First-principles data

compound	space group	case	functional	mean distance to the nearest neighbour [Å]	mean distance from the Ti site to its 6 nearest neighbours [Å]
TiSTe	P-6m2	on the lattice of MoSTe	r2SCAN+D3(BJ)	2.596	2.596